crystal, space group, system, functional, remark, result, expt.
YNbO4, P2/c, +2.4% uniaxial strain along [100], optB88-vdW, -, calculated VBM–CBM gap 3.5 eV, unstrained YNbO4 (C2/c): optical gap = 4.4 eV (luminescence excitation spectrum)
CaB₂HfO₆, R3̄c, -, DFT (LDA), -, formation enthalpy -3.3 eV/atom, -
TaWCoRu₅, Immm, -, PET-OMat-S (machine-learned potential), -, volume per atom 14 A^3/atom, -
MgPd2Zn3, P6/mmm, -, MGGAC, -, electronic density of states near the Fermi level (within about 0.2 eV) 0.311 states/eV per atom, -
MgWSe₄, C2/c, -, r2SCAN+rVV10, -, a-axis lattice constant 7.419 Å; lattice constant b 15.73 Å; lattice constant c 6.227 Å; ρ 5.835 g/cm³; average distance from each atom to its closest neighbor 2.445 Å; lattice angle β of the conventional cell 124.8 deg, -
NaInH₄, Cmcm, -, r2SCAN+D3(BJ), without LO-TO splitting, ω_max(Γ) 1748 1/cm, -
SnO, P2₁3, -, hybrid DFT (HSE06), -, calculated direct band gap 2.918 eV, SnO (P4/nmm): smallest direct gap = 2.27 eV
V₃Zn₆Al₂Ga, C2/m, at 2 GPa, PET-OMAD-S (machine-learned potential), without LO-TO splitting, ω_max(Γ) 353 1/cm, -
In₂SSe₂, Imm2, -, HLE17, doubtful, orientationally averaged effective hole mass (harmonic average) 1.721 m_e, -
MgSnF₆, C2/m, -, DFT (PBEsol), without LO-TO splitting, ω_max(Γ) 622 1/cm, -
Y4P3Se, I4/mmm, -, DFT (PBEsol), -, volume per atom 22 A^3/atom, -
Ru₂Pt, I4/mmm, -, hybrid DFT (HSE06), -, volume per atom 14 A^3/atom, -
BaCaCuGa, R3m, -, DFT (r2SCAN), -, basal-plane ρλ 26.42 10⁻¹⁶ Ω m²; ρ_0λ along c 29.21 10⁻¹⁶ Ω m², -
Zn₆Te₅S, Cm, -, TASK, -, average electron effective mass 0.22 m_e, -
ZrGeO4, I41/a, -0.75% biaxial strain in the (001) plane, rigid-ion Morse (force field), -, strain energy 2.279 meV/atom; direction-averaged in-plane stress σ_ip (positive for tension) -4.691 GPa, -
HfZrS₄, C2/m, uniaxially strained by -4.5% along [010], rev-vdW-DF2, -, volume per atom 22 A^3/atom, -
Cd₂SnSiP₄, I4̄, -, DFT (r2SCAN), -, formation enthalpy -0.2 eV/atom, -
Cu3Au-type MnPt₃, -, -, hybrid DFT (HSE06), -, electronic density of states near the Fermi level (within about 0.4 eV) 0.495 states/eV per atom; spin polarization near E_F 9.86 %; largest single-site spin moment (m_max) 4.343 μB, "ordered moment = 3.6 μB (Cu3Au type, for Mn, 77 K, atomically ordered)"
Hf₂CTe, R3̄m, -, DFT (r2SCAN), -, formation enthalpy -0.9 eV/atom, -
Ba₂TiPtO₆, Fm3̄m, -, DFT (LDA), without LO-TO splitting, ω_max(Γ) 771 1/cm, -
CrFe₄Pd, F4̄3m, -, mBEEF, -, formation enthalpy 0.2 eV/atom, -
K₂TeI₄, I4/mmm, -, hybrid DFT (HSE06), -, average electron effective mass 0.46 m_e, -
Cu₈Al, I4/mmm, -, GFN1-xTB (tight binding), -, G_VRH 10.39 GPa; Hill Young's modulus E_H 29.44 GPa; single-crystal elastic constant C11 69.95 GPa; single-crystal elastic constant C12 52.28 GPa; single-crystal elastic constant C13 55.33 GPa; single-crystal elastic constant C33 66.87 GPa, -
La₃ScS₄, Cmmm, -, r2SCAN+SOC, -, formation enthalpy -2.3 eV/atom, -